Calculated properties

With PET-OMat-S (machine-learned potential), we obtain for the Si_Al defect (site 1 of 2) in CdAl2S4 (I-4, tetragonal) (1 in 10) a ΔE_sub of 1.85 eV. With r²SCAN, we obtain for the V_In[0] defect (next to 1 As, 2 P and 1 Sb) in In6P4SbAs (C222, orthorhombic) (24-atom cell) an average outward displacement of the defect's nearest neighbors of -0.639 Å and a displacement d_max of the most displaced host atom of 2.239 Å.